Computed values

Formula, Case, Functional, Remark, Thermochemical threshold at 0 K [eV]
gas-phase EI fragmentation ZrCl(NH2)2 + e⁻ → [Zr(NH2)2]⁺ + Cl + 2e⁻, -, PBE0-D3(BJ)//ωB97X-D3(BJ), not checked against measurements, 11.40
gas-phase DEA reaction CF3COF + e⁻ → CF2CFO + F⁻, parent molecule: trifluoroacetyl fluoride, PBE0-D3(BJ)//ωB97X-D3(BJ), not checked against measurements, 1.49
gas-phase dissociative electron attachment e⁻ + MoCp2(OMe) → MoCp2 + OCH3⁻, -, B2GP-PLYP-D3(BJ)//ωB97X-D3(BJ), not checked against measurements, 1.33
the gas-phase ion-pair formation e⁻ + SiMe3(NEt2) → SiMe2(NEt2)⁺ + CH3⁻ + e⁻, -, CCSD(T)//ωB97X-D3(BJ), not checked against measurements, 9.12
gas-phase dissociative electron attachment e⁻ + pyridine → C5H4N (SMILES [c]1ccncc1) + H⁻, -, CCSD(T)//ωB97X-D3(BJ), not checked against measurements, 4.05
formation of the GaCl2(AsH3)⁺/Cl⁻ ion pair in electron collisions with free GaCl3(AsH3) molecules, -, ωB97M-V//ωB97X-D3(BJ), not checked against measurements, 7.48
formation of the ZrO⁺/H⁻ ion pair in electron collisions with free Zr(O)H molecules, -, PBE0-D3(BJ)//ωB97X-D3(BJ), not checked against measurements, 8.89
gas-phase electron-impact dissociative ionization Ag(NH3) + e⁻ → Ag⁺ + NH3 + 2e⁻, -, B2GP-PLYP-D3(BJ)//ωB97X-D3(BJ), not checked against measurements, 7.79
the gas-phase dissociative ionization e⁻ + AsH2(NH2) → AsH2⁺ + NH2 + 2 e⁻, -, ωB97M-V//ωB97X-D3(BJ), not checked against measurements, 12.00
gas-phase dissociative ionization e⁻ + GeF4(py) → GeF4 + pyridine⁺ + 2 e⁻, py: pyridine, PBE0-D3(BJ)//ωB97X-D3(BJ), not checked against measurements, 9.75
gas-phase dissociative ionization e⁻ + WMe4 → WMe3 + CH3⁺ + 2 e⁻, -, r2SCAN-D4//ωB97X-D3(BJ), not checked against measurements, 13.03
gas-phase ion-pair formation e⁻ + GeCl2(NCMe) → GeCl(NCMe)⁺ + Cl⁻ + e⁻, NCMe: acetonitrile, ωB97M-V//ωB97X-D3(BJ), not checked against measurements, 6.44
the gas-phase dissociative electron attachment e⁻ + HfF(NMe2)2 → HfF(NMe2) + NMe2⁻, -, r2SCAN-D4//ωB97X-D3(BJ), not checked against measurements, 3.69
the gas-phase ion-pair formation e⁻ + Si(nPr)(OMe)2 → Si(nPr)(OMe)⁺ + OCH3⁻ + e⁻, -, r2SCAN-D4//ωB97X-D3(BJ), not checked against measurements, 9.40
gas-phase dissociative electron attachment e⁻ + SiMe2(SH) → SiMe(SH) + CH3⁻, -, CCSD(T)//ωB97X-D3(BJ), not checked against measurements, 2.12
gas-phase dissociative electron attachment e⁻ + AsMe2(NCO) → AsMe(NCO) + CH3⁻, -, CCSD(T)//ωB97X-D3(BJ), not checked against measurements, 2.67
electron-impact ion-pair formation from gas-phase As(NH2)3 yielding As(NH2)2⁺ and NH2⁻, -, PBE0-D3(BJ)//ωB97X-D3(BJ), not checked against measurements, 8.75
the gas-phase dissociative electron attachment e⁻ + Ni(CO)2(PF3) → Ni(CO)(PF3)⁻ + CO, -, B2GP-PLYP-D3(BJ)//ωB97X-D3(BJ), not checked against measurements; the double hybrid and the other functionals disagree; spin-contaminated, 2.70
gas-phase dissociative electron attachment e⁻ + AsH(NHMe)2 → AsH(NHMe) + NHMe⁻, -, ωB97M-V//ωB97X-D3(BJ), not checked against measurements, 2.19
the gas-phase dissociative ionization e⁻ + CH2FCl → CH2Cl + F⁺ + 2 e⁻, -, r2SCAN-D4//ωB97X-D3(BJ), -, 22.04
the gas-phase ion-pair formation e⁻ + [ZnCl2]2 → ZnCl2⁺ + ZnCl2⁻ + e⁻, -, ωB97M-V//ωB97X-D3(BJ), not checked against measurements, 11.53
gas-phase dissociative ionization e⁻ + ZrCpH3 → ZrH3⁺ + Cp + 2 e⁻, -, ωB97M-V//ωB97X-D3(BJ), not checked against measurements, 12.09
the gas-phase dissociative ionization e⁻ + RuH2F2 → RuHF2 + H⁺ + 2 e⁻, -, r2SCAN-D4//ωB97X-D3(BJ), not checked against measurements, 16.12
reaction HfCl(g) + e⁻ → Hf⁺(g) + Cl⁻(g) + e⁻, -, r2SCAN-D4//ωB97X-D3(BJ), "not checked against measurements; includes a large, rough spin-orbit shift; an atom's spin-orbit lowering may be too small", 8.09